Simulation summary

According to DFT-HSE06, As_Si in alpha-quartz SiO2 (ground-state structure at each charge state q) (remark: not checked against measurements) has a lowest principal value of the elastic dipole (positive if it expands the crystal) (charge +1, Fermi level at the valence band top) of -2.7 eV, a middle principal value of the elastic dipole (positive if it expands the crystal) (charge +1, Fermi level at the valence band top) of -1.8 eV and a highest principal value of the elastic dipole (positive if it expands the crystal) (charge +1, Fermi level at the valence band top) of -1.1 eV.